* OH-terminated α-cristobalite SiO2(101) bearing 4.9 single Si–OH groups per square nanometer, W atom (in F4H3N2W; bonded to 4 F and 2 N, and to O of the surface) of the adsorbed product of the step O-WF5* + N2H4 → O-WF4(NHNH2)* + HF (earlier: WF6 binds at O-H and loses F as HF), surface concentration Γ = 0.61 nm⁻²: r2SCAN+rVV10 (remark: the product may have lower forms) shortest bond length W-F 1.86 Å, longest bond length W-F 1.94 Å, shortest bond length W-N 1.94 Å, longest bond length W-N 2.17 Å, bond length W-O (to the surface) 1.86 Å, height above the adsorbate-free surface's top heavy atom 1.8 Å